DFT results

AlB2-type TiB2 in P6/mmm by hybrid DFT (HSE06) => density of electronic states g(E) within roughly 0.4 eV on either side of the Fermi level 0.107 states/eV per atom